First-principles data

crystal & case & theory & remark & result \\
\hline
amorphous Al2O3 on amorphous In3GaZn2O8 & O vacancy (charge 0; 3.3 Å into the amorphous Al2O3 from the interface; nearest its centre are Al at 1.8 Å, Al at 1.8 Å and Al at 1.9 Å) in a stack & PBEsol on HSE06 geometries & atoms' shifts narrowly missed their lab check; one small model of the interface & initial-state Al 2p binding-energy shift caused by the defect (mean over 2 atoms 1.8 Å from the defect's centre) 0.18 eV; initial-state Al 2p binding-energy shift caused by the defect (one atom 1.9 Å from the defect's centre) 0.06 eV; initial-state Al 2p binding-energy shift caused by the defect (one atom 2.1 Å from the defect's centre) 0.04 eV; initial-state O 1s binding-energy shift caused by the defect (one atom 2.5 Å from the defect's centre, the lower in value of 2 sorts there) 0.28 eV; initial-state O 1s binding-energy shift caused by the defect (one atom 2.5 Å from the defect's centre, the higher in value of 2 sorts there) 0.35 eV; initial-state O 1s binding-energy shift caused by the defect (mean over 2 atoms 2.6 Å from the defect's centre) 0.24 eV \\
amorphous Al$_{2}$O$_{3}$ sandwiched between Mo(110) electrodes with 6.2 additional O atoms/nm² & La on Al's site (2.4 Å into the amorphous Al2O3 from the electrode's outer plane; nearest its centre are La at 0.0 Å, O at 2.2 Å and O at 2.3 Å) in a stack & PBEsol on r²SCAN geometries & atoms' shifts narrowly missed their lab check; one small model of the interface; the stack has a lower, rebuilt form & initial-state Al 2p binding-energy shift caused by the defect (mean over 2 atoms 3.1 Å from the defect's centre) -0.29 eV; initial-state O 1s binding-energy shift caused by the defect (one atom 3.2 Å from the defect's centre) 0.09 eV; initial-state Mo 3d binding-energy shift caused by the defect (one atom 3.3 Å from the defect's centre) -0.12 eV; initial-state Al 2p binding-energy shift caused by the defect (mean over 2 atoms 3.4 Å from the defect's centre) 0.01 eV; initial-state Mo 3d binding-energy shift caused by the defect (one atom 3.4 Å from the defect's centre, the lower in value of 2 sorts there) -0.15 eV; initial-state Mo 3d binding-energy shift caused by the defect (one atom 3.4 Å from the defect's centre, the higher in value of 2 sorts there) 0.08 eV \\
amorphous InGaZnO$_{4}$ capped with amorphous Al$_{2}$O$_{3}$ & O vacancy with added H and F (charge +2; 0.1 Å into the amorphous Al2O3 from the interface; nearest its centre are F at 0.6 Å, H at 1.4 Å and Al at 2.0 Å) in a stack & PBEsol on HSE06 geometries & atoms' shifts narrowly missed their lab check; one small model of the interface; includes a wider rearrangement of the stack & initial-state Al 2p binding-energy shift caused by the defect (one atom 2.0 Å from the defect's centre) 0.62 eV; initial-state O 1s binding-energy shift caused by the defect (one atom 2.1 Å from the defect's centre) 1.57 eV; initial-state In 3d binding-energy shift caused by the defect (one atom 2.4 Å from the defect's centre) 0.70 eV; initial-state O 1s binding-energy shift caused by the defect (one atom 2.4 Å from the defect's centre) 0.53 eV; initial-state In 3d binding-energy shift caused by the defect (one atom 2.5 Å from the defect's centre) 0.19 eV; initial-state O 1s binding-energy shift caused by the defect (one atom 2.6 Å from the defect's centre) 0.13 eV \\
amorphous InGaZn$_{4}$O$_{7}$ capped with amorphous Al$_{2}$O$_{3}$ & Zn on Al's site (charge -1; 2.1 Å into the amorphous Al2O3 from the interface; nearest its centre are Zn at 0.0 Å, O at 1.9 Å and O at 1.9 Å) in a stack & PBEsol on HSE06 geometries & atoms' shifts narrowly missed their lab check; one small model of the interface & initial-state Al 2p binding-energy shift caused by the defect (one atom 2.9 Å from the defect's centre, the higher in value of 2 sorts there) -0.53 eV; initial-state Al 2p binding-energy shift caused by the defect (one atom 3.0 Å from the defect's centre) -0.30 eV; initial-state Zn 2p binding-energy shift caused by the defect (one atom 3.1 Å from the defect's centre, the lower in value of 2 sorts there) -0.50 eV; initial-state Zn 2p binding-energy shift caused by the defect (one atom 3.1 Å from the defect's centre, the higher in value of 2 sorts there) -0.38 eV; initial-state Al 2p binding-energy shift caused by the defect (one atom 3.1 Å from the defect's centre) -0.57 eV; initial-state O 1s binding-energy shift caused by the defect (one atom 3.3 Å from the defect's centre) -0.31 eV \\